Simulation summary

According to DFT-r2SCAN, a Zn atom (bonded to 5 O; 2.96 Å from the defect) at an O vacancy holding one H (charge -1; as H on metal; the missing O was bonded to 1 Ga and 2 Zn; nearest metals Zn at 1.5 Å, Ga at 1.6 Å, Zn at 1.9 Å, Ga at 3.2 Å and Zn at 3.2 Å) in amorphous Ga-Zn-O with Ga:Zn = 1:2 (remark: not checked against measurements; a learned potential made the glass; metals trap two of the electrons, and in HSE06 such forms are almost never as stable as charge +1; without the cell's charged background, about 0.2 eV higher per unit of positive charge; with the core hole its sign may differ) has an initial-state Zn 1s core-level binding energy shift relative to the Zn average in the defect-free film of -0.11 eV and a ΔE_B(Zn 1s, initial state) with respect to the same site in the defect-free cell of 0.01 eV.
According to DFT-r2SCAN, a Zn atom (bonded to 4 O; 3.32 Å from the defect) at an O vacancy holding one H (charge +1; as H on metal; the missing O was bonded to 3 In and 1 Zn; nearest metals Zn at 1.8 Å, In at 2.2 Å, In at 2.3 Å, In at 2.8 Å and In at 2.9 Å) in amorphous In-Zn oxide (In:Zn = 1:1) (remark: not checked against measurements; a learned potential made the glass; without the cell's charged background, about 0.2 eV higher per unit of positive charge; with the core hole its sign may differ) has an initial-state Zn 1s core-level binding energy shift relative to the Zn average in the defect-free film of 0.28 eV and a ΔE_B(Zn 1s, initial state) with respect to the same site in the defect-free cell of 0.07 eV.
According to DFT-r2SCAN, a Zn atom (bonded to 3 O and 1 H; to 4 O without the defect; 1.85 Å from the defect) at an O vacancy holding one H (charge +1; as H on metal; the missing O was bonded to 4 Zn; nearest metals Zn at 1.6 Å, Zn at 2.0 Å, Zn at 2.1 Å, Zn at 2.9 Å and Zn at 3.5 Å) in amorphous Ga-Zn oxide (Ga:Zn = 1:5) (remark: not checked against measurements; a learned potential made the glass; without the cell's charged background, about 0.2 eV higher per unit of positive charge; with the core hole its sign may differ) has an initial-state Zn 1s core-level binding energy shift relative to the Zn average in the defect-free film of 0.58 eV and a ΔE_B(Zn 1s, initial state) with respect to the same site in the defect-free cell of 0.82 eV.
At the DFT-r2SCAN level, a Zn atom (bonded to 4 O; 2.98 Å from the defect) at an O vacancy with one H 3.5 Å away (charge -1; as H on metal; the missing O was bonded to 1 In and 3 Zn; the metals nearest to the vacant site are In at 1.6 Å, Zn at 1.9 Å, Zn at 2.6 Å, Zn at 2.6 Å and Zn at 3.0 Å) in amorphous In-Zn-O with In:Zn = 1:5 (remark: not checked against measurements; a learned potential made the glass; metals trap two of the electrons, and in HSE06 such forms are almost never as stable as charge +1; includes a lasting rearrangement of the glass; without the cell's charged background, about 0.2 eV higher per unit of positive charge; with the core hole its sign may differ) shows an initial-state Zn 1s core-level binding energy shift relative to the Zn average in the defect-free film of 0.47 eV and a ΔE_B(Zn 1s, initial state) with respect to the same site in the defect-free cell of 0.08 eV.
At the DFT-r2SCAN level, a Zn atom (bonded to 3 O; 3.34 Å from the defect) at an O vacancy (charge +2; the missing O was bonded to 2 In, 1 Ga and 1 Zn; nearest metals Zn at 2.2 Å, In at 2.3 Å, In at 2.3 Å, Ga at 2.9 Å and Ga at 3.2 Å) in In-Ga-Zn oxide (amorphous, 1:3:2 metal atomic ratio) (remark: not checked against measurements; a learned potential made the glass; without the cell's charged background, about 0.2 eV higher per unit of positive charge; with the core hole its sign may differ) shows an initial-state Zn 1s core-level binding energy shift relative to the Zn average in the defect-free film of 0.86 eV and a ΔE_B(Zn 1s, initial state) with respect to the same site in the defect-free cell of 0.09 eV.
According to DFT-r2SCAN, a Zn atom (bonded to 4 O; 3.76 Å from the defect) at an O vacancy holding two H (charge 0; as two H on metals; the missing O was bonded to 1 Ga and 3 Zn; nearest metals Ga at 1.6 Å, Zn at 2.1 Å, Zn at 2.2 Å, Zn at 2.7 Å and Zn at 3.4 Å) in In-Ga-Zn oxide (amorphous, 1:3:6 metal atomic ratio) (remark: not checked against measurements; a learned potential made the glass; with the core hole its sign may differ) has an initial-state Zn 1s core-level binding energy shift relative to the Zn average in the defect-free film of 0.10 eV and a ΔE_B(Zn 1s, initial state) with respect to the same site in the defect-free cell of 0.08 eV.
According to DFT-r2SCAN, a Zn atom (bonded to 4 O; to 5 O without the defect; 3.57 Å from the defect) at an O vacancy (charge 0; the missing O was bonded to 3 In and 1 Zn; nearest metals Zn at 1.9 Å, In at 1.9 Å, In at 2.1 Å, In at 2.3 Å and Ga at 3.3 Å) in In-Ga-Zn oxide (amorphous, 2:1:3 metal atomic ratio) (remark: not checked against measurements; a learned potential made the glass; with the core hole its sign may differ) has an initial-state Zn 1s core-level binding energy shift relative to the Zn average in the defect-free film of -0.18 eV and a ΔE_B(Zn 1s, initial state) with respect to the same site in the defect-free cell of 0.05 eV.
According to DFT-r2SCAN, a Zn atom (bonded to 4 O; 3.47 Å from the defect) at an O vacancy with one H 4.3 Å away (charge +1; as H on metal; the missing O was bonded to 3 Ga and 1 Zn; the metals nearest to the vacant site are Ga at 2.1 Å, Zn at 2.2 Å, Ga at 2.4 Å, Ga at 2.5 Å and Ga at 3.1 Å) in low-density a-InGaZnO4 model with ρ = 5.53 g·cm⁻³ (remark: not checked against measurements; a learned potential made the glass; the structure isn't a minimum in HSE06; without the cell's charged background, about 0.2 eV higher per unit of positive charge; with the core hole its sign may differ) has an initial-state Zn 1s core-level binding energy shift relative to the Zn average in the defect-free film of 0.44 eV and a ΔE_B(Zn 1s, initial state) with respect to the same site in the defect-free cell of 0.27 eV.